DFT results

bare Mo(110) vs. amorphous Si₃N₄, NH₂ and NH densities 4.3 and 4.3 nm⁻², initial uptake of MoOF4 after the inhibitor acetylacetone (enol) (100 Pa; a full layer wherever it stays), precursor at 10 Pa
functional: transition-state theory on rev-vdW-DF2//r2SCAN+rVV10 (no better than guessing on published processes)
remark: this method missed its lab check on sticking probabilities; first steps on ideal surfaces, not a film's selectivity; one patch of a glass that a learned potential made; the limits are for a further step that takes 1 s or no time; the slab has a lower form; this approach missed its lab check on selectivity; uptake on Mo(110) is rough
lower estimate of log10 of the relative uptake rate, Mo(110) vs. Si₃N₄, at T = 250 °C: -13.6
lower estimate of log10 of the relative uptake rate, Mo(110) vs. Si₃N₄, at T = 400 °C: -14.3
lower estimate of log10 of the relative uptake rate, Mo(110) vs. Si₃N₄, at T = 550 °C: -14.7
upper estimate of log10 of the uptake rate on Mo(110) relative to Si₃N₄ at 250 °C: -7.2
upper estimate of log10 of the uptake rate on Mo(110) relative to Si₃N₄ at 400 °C: -6.5
upper estimate of log10 of the uptake rate on Mo(110) relative to Si₃N₄ at 550 °C: -5.8